r²SCAN molecular dynamics predicts that the antimony recoil atom in gallium(III) antimonide [F-43m, no. 216] (PKA bonded to 4 Ga, 144-atom supercell, 0 K, recoil along [-0.08 -1 -0.75], 33° from the direction to a bonded neighbor, impact parameter 0.7 Å relative to the Sb atom 4.3 Å ahead) has a highest kinetic energy reached by any atom except the primary knock-on atom after a recoil of 6.91 eV of 2.2 eV, a highest kinetic energy reached by any atom except the primary knock-on atom after a recoil of 8.29 eV of 2.5 eV, a highest kinetic energy reached by any atom except the primary knock-on atom after a recoil of 9.95 eV of 2.9 eV, a highest kinetic energy reached by any atom except the primary knock-on atom after a recoil of 11.9 eV of 3.4 eV, a highest kinetic energy reached by any atom except the primary knock-on atom after a recoil of 14.3 eV of 4.0 eV and a highest kinetic energy reached by any atom except the primary knock-on atom after a recoil of 15.7 eV of 4.3 eV.
HSE06 (relaxed in HSE06) predicts that H at an interstitial site in amorphous In-Mg-Zn oxide (In:Mg:Zn = 3:1:2 at. ratio) (remark: a learned potential made the glass; not checked against measurements; some of its traps are shallow in r2SCAN, and may ionise in a larger cell) has a std. dev. across sites of the relative energy of OH with two neighboring trapped electrons vs. the hydride (charge -1) of 0.42 eV.
HSE06 on r²SCAN geometries predicts that a Ga atom (bonded to 5 O; 3.46 Å from the defect) at an O vacancy holding one H (charge +1; as H on metal; the missing O was bonded to 2 In and 2 Ga; nearest metals Ga at 1.8 Å, In at 2.2 Å, Ga at 2.3 Å, In at 2.4 Å and Ga at 3.4 Å) in amorphous In-Ga mixed oxide with a molar In-to-Ga ratio of 2:1 (remark: such values missed their lab check; a learned potential made the glass; the structure isn't a minimum in HSE06) has a nuclear quadrupole coupling constant C_Q of ⁷¹Ga of -16.2 MHz.
r2SCAN gives an O vacancy neighboring C replacing Si in alpha-quartz silicon(IV) oxide [P3$_{2}$21, no. 154] (total magnetization (μB): 0 for q = -2, 1 for q = -3, metastable minimum for q = -2) (remark: it has rearranged away from the named sites; an unsure charge correction; such energies were too low in their lab check) a vertical defect-to-conduction-band transition energy, initial charge -3 of 2.47 eV and an E$_{em}$ for hole capture at q = -3 (vertical, if radiative) of 4.14 eV.